We ran r²SCAN+rVV10 on rhenium sulfide selenide (ReSeS) in P-1, no. 2 and found that its electron affinity of an isolated layer is 4.39 eV, its monolayer thickness between outermost atomic centers is 3.48 Å, its relaxation strain of the exfoliated layer is 0.0 %, its interlayer distance in the bulk crystal is 6.25 Å and its shortest interlayer contact distance d_min is 3.54 Å. When PtTi3S8 in R-3m, no. 166 is calculated with r²SCAN+rVV10, the electron affinity of an isolated layer is 5.71 eV, the monolayer thickness between outermost atomic centers is 2.84 Å, the relaxation strain of the exfoliated layer is 0.0 %, the interlayer distance in the bulk crystal is 5.93 Å and the shortest interlayer contact distance d_min is 3.67 Å.